Simulation summary

crystal, symmetry, case, method, mean density of states in a window of roughly ±0.4 eV centred on EF [states/eV per atom]
Sr₃AuSn₃, P1̄, "neutral V(Sr) center (7-fold site), 28-atom supercell", DFT (r2SCAN), 0.375